Simulation summary

Dilute-limit Fe incorporation in tetragonal CaIrZn3 [#129] was studied in r²SCAN (remark: it replaces Zn; with a chemical potential of -0.19 eV for the replaced atom), where its ΔH_sol (elemental solute reference) equals 0.92 eV.